First-principles data

We ran r2SCAN on LaNiPdAl (P63mc, #186) and found that its imaginary dielectric function ε2 (interband only) at 3 eV is 8.7 and its imaginary dielectric function ε2 (interband only) at 5 eV is 5.5.
We ran r2SCAN on Sr2In3Al (P3m1, #156) and found that its imaginary dielectric function ε2 (interband only) at 3 eV is 14 and its imaginary dielectric function ε2 (interband only) at 5 eV is 3.3.
We ran r2SCAN on La2YSi2 (P4/mbm, #127) and found that its imaginary dielectric function ε2 (interband only) at 0.5 eV is 27, its imaginary dielectric function ε2 (interband only) at 0.75 eV is 24, its imaginary dielectric function ε2 (interband only) at 1 eV is 22, its imaginary dielectric function ε2 (interband only) at 1.25 eV is 34, its imaginary dielectric function ε2 (interband only) at 1.5 eV is 22 and its imaginary dielectric function ε2 (interband only) at 2 eV is 17.
We ran r2SCAN on Co4ZnGa11 (P2/m) and found that its imaginary dielectric function ε2 (interband only) at 3 eV is 24 and its imaginary dielectric function ε2 (interband only) at 5 eV is 12.
We ran r2SCAN on MgIn5Sn2 (Pbam, #55) and found that its imaginary dielectric function ε2 (interband only) at 0.5 eV is 193, its imaginary dielectric function ε2 (interband only) at 0.75 eV is 104, its imaginary dielectric function ε2 (interband only) at 1 eV is 71, its imaginary dielectric function ε2 (interband only) at 1.25 eV is 51, its imaginary dielectric function ε2 (interband only) at 1.5 eV is 34 and its imaginary dielectric function ε2 (interband only) at 2 eV is 17.
We ran r2SCAN on LaNiZn (P-62m, #189) and found that its imaginary dielectric function ε2 (interband only) at 0.5 eV is 92, its imaginary dielectric function ε2 (interband only) at 0.75 eV is 58, its imaginary dielectric function ε2 (interband only) at 1 eV is 34, its imaginary dielectric function ε2 (interband only) at 1.25 eV is 36, its imaginary dielectric function ε2 (interband only) at 1.5 eV is 23 and its imaginary dielectric function ε2 (interband only) at 2 eV is 22.
We ran r2SCAN on TiNiAu (I4mm, #107) and found that its imaginary dielectric function ε2 (interband only) at 3 eV is 27 and its imaginary dielectric function ε2 (interband only) at 5 eV is 7.2.
We ran r2SCAN on SrAuGe (P-6m2) and found that its imaginary dielectric function ε2 (interband only) at 0.5 eV is 3.0, its imaginary dielectric function ε2 (interband only) at 0.75 eV is 1.8, its imaginary dielectric function ε2 (interband only) at 1 eV is 3.4, its imaginary dielectric function ε2 (interband only) at 1.25 eV is 16, its imaginary dielectric function ε2 (interband only) at 1.5 eV is 22 and its imaginary dielectric function ε2 (interband only) at 2 eV is 10.
We ran r2SCAN on LaMg6Zn4 (P-6m2, #187) and found that its imaginary dielectric function ε2 (interband only) at 0.5 eV is 68, its imaginary dielectric function ε2 (interband only) at 0.75 eV is 68, its imaginary dielectric function ε2 (interband only) at 1 eV is 51, its imaginary dielectric function ε2 (interband only) at 1.25 eV is 40, its imaginary dielectric function ε2 (interband only) at 1.5 eV is 35 and its imaginary dielectric function ε2 (interband only) at 2 eV is 22.
We ran r2SCAN on Ti2Co6C (Fm-3m, #225) and found that its imaginary dielectric function ε2 (interband only) at 0.5 eV is 32, its imaginary dielectric function ε2 (interband only) at 0.75 eV is 25, its imaginary dielectric function ε2 (interband only) at 1 eV is 34, its imaginary dielectric function ε2 (interband only) at 1.25 eV is 36, its imaginary dielectric function ε2 (interband only) at 1.5 eV is 38 and its imaginary dielectric function ε2 (interband only) at 2 eV is 46.
When LaMgIn4O8 (R3m) is calculated with r2SCAN, the imaginary dielectric function ε2 (interband only) at 0.5 eV is 0.00, the imaginary dielectric function ε2 (interband only) at 0.75 eV is 0.00, the imaginary dielectric function ε2 (interband only) at 1 eV is 0.28, the imaginary dielectric function ε2 (interband only) at 1.25 eV is 2.3, the imaginary dielectric function ε2 (interband only) at 1.5 eV is 3.2 and the imaginary dielectric function ε2 (interband only) at 2 eV is 0.76.
When Mg3PtAl3Sn2 (P-62m) is calculated with r2SCAN, the imaginary dielectric function ε2 (interband only) at 0.5 eV is 12, the imaginary dielectric function ε2 (interband only) at 0.75 eV is 13, the imaginary dielectric function ε2 (interband only) at 1 eV is 7.5, the imaginary dielectric function ε2 (interband only) at 1.25 eV is 16, the imaginary dielectric function ε2 (interband only) at 1.5 eV is 26 and the imaginary dielectric function ε2 (interband only) at 2 eV is 41.
We ran r2SCAN on Mg2Pd3Si (R-3m, #166) and found that its imaginary dielectric function ε2 (interband only) at 3 eV is 8.3 and its imaginary dielectric function ε2 (interband only) at 5 eV is 5.5.
We ran r2SCAN on Mg2Co3Ni (R-3m) and found that its imaginary dielectric function ε2 (interband only) at 0.5 eV is 97, its imaginary dielectric function ε2 (interband only) at 0.75 eV is 51, its imaginary dielectric function ε2 (interband only) at 1 eV is 31, its imaginary dielectric function ε2 (interband only) at 1.25 eV is 28, its imaginary dielectric function ε2 (interband only) at 1.5 eV is 21 and its imaginary dielectric function ε2 (interband only) at 2 eV is 15.
When Mg3In12Sn (P4/mmm) is calculated with r2SCAN, the imaginary dielectric function ε2 (interband only) at 3 eV is 4.4 and the imaginary dielectric function ε2 (interband only) at 5 eV is 0.94.
We ran r2SCAN on Ba2Ru2As2N (C2/m, #12) and found that its imaginary dielectric function ε2 (interband only) at 0.5 eV is 38, its imaginary dielectric function ε2 (interband only) at 0.75 eV is 20, its imaginary dielectric function ε2 (interband only) at 1 eV is 21, its imaginary dielectric function ε2 (interband only) at 1.25 eV is 20, its imaginary dielectric function ε2 (interband only) at 1.5 eV is 16 and its imaginary dielectric function ε2 (interband only) at 2 eV is 11.
When Nb2RhSi2 (C2/m, #12) is calculated with r2SCAN, the imaginary dielectric function ε2 (interband only) at 3 eV is 16 and the imaginary dielectric function ε2 (interband only) at 5 eV is 10.
When Co4Rh5 (I4/mmm, #139) is calculated with r2SCAN, the imaginary dielectric function ε2 (interband only) at 0.5 eV is 169, the imaginary dielectric function ε2 (interband only) at 0.75 eV is 89, the imaginary dielectric function ε2 (interband only) at 1 eV is 60, the imaginary dielectric function ε2 (interband only) at 1.25 eV is 46, the imaginary dielectric function ε2 (interband only) at 1.5 eV is 41 and the imaginary dielectric function ε2 (interband only) at 2 eV is 26.
When CoNiSb4 (P2/m, #10) is calculated with r2SCAN, the imaginary dielectric function ε2 (interband only) at 0.5 eV is 18, the imaginary dielectric function ε2 (interband only) at 0.75 eV is 17, the imaginary dielectric function ε2 (interband only) at 1 eV is 21, the imaginary dielectric function ε2 (interband only) at 1.25 eV is 23, the imaginary dielectric function ε2 (interband only) at 1.5 eV is 24 and the imaginary dielectric function ε2 (interband only) at 2 eV is 33.
We ran r2SCAN on LaBi2O4Te (P4/mmm, #123) and found that its imaginary dielectric function ε2 (interband only) at 0.5 eV is 1.0, its imaginary dielectric function ε2 (interband only) at 0.75 eV is 1.2, its imaginary dielectric function ε2 (interband only) at 1 eV is 2.3, its imaginary dielectric function ε2 (interband only) at 1.25 eV is 2.3, its imaginary dielectric function ε2 (interband only) at 1.5 eV is 1.3 and its imaginary dielectric function ε2 (interband only) at 2 eV is 0.60.
We ran r2SCAN on SrLaAl4 (F-43m) and found that its imaginary dielectric function ε2 (interband only) at 0.5 eV is 78, its imaginary dielectric function ε2 (interband only) at 0.75 eV is 63, its imaginary dielectric function ε2 (interband only) at 1 eV is 35, its imaginary dielectric function ε2 (interband only) at 1.25 eV is 32, its imaginary dielectric function ε2 (interband only) at 1.5 eV is 29 and its imaginary dielectric function ε2 (interband only) at 2 eV is 23.
When Ni2RhAl3 (P4/mmm, #123) is calculated with r2SCAN, the imaginary dielectric function ε2 (interband only) at 0.5 eV is 41, the imaginary dielectric function ε2 (interband only) at 0.75 eV is 32, the imaginary dielectric function ε2 (interband only) at 1 eV is 22, the imaginary dielectric function ε2 (interband only) at 1.25 eV is 23, the imaginary dielectric function ε2 (interband only) at 1.5 eV is 13 and the imaginary dielectric function ε2 (interband only) at 2 eV is 8.4.
We ran r2SCAN on La3Ni2IrZn3 (P-62m, #189) and found that its imaginary dielectric function ε2 (interband only) at 3 eV is 13 and its imaginary dielectric function ε2 (interband only) at 5 eV is 7.1.
When TbWC2 (Pnma, #62) is calculated with r2SCAN, the imaginary dielectric function ε2 (interband only) at 3 eV is 14 and the imaginary dielectric function ε2 (interband only) at 5 eV is 9.3.